First-principles data

formula	case	theory	remark	shortest bond from adsorbate H to surface Ti [Å]	shortest bond from adsorbate H to surface Al [Å]
atomic H adsorbed on Al-terminated γ-TiAl(110) precovered with 3.7 CH3CH(CH3)O per nm²	supercell area of 1.37 nm²	rev-vdW-DF2	the search may have missed a lower arrangement of the layer	1.91	1.93
atomic hydrogen adsorbed on the Al-terminated (110) surface of Al₃Ti with 8.6 preadsorbed iodine atoms per nm²	supercell area of 1.4 nm²	rev-vdW-DF2	the surface itself rearranges; the layer rearranges into a lower form than its reference; an adsorbed state may be short-lived; the search may have missed a lower arrangement of the layer; may include a further rebuilding of the surface	1.82	1.84